Simulation summary

compound & space group & functional & average volume per atom [A^3/atom] \\
\hline
Pt3Ru3GeSi2 & P-62m & PBEsol & 14.2 \\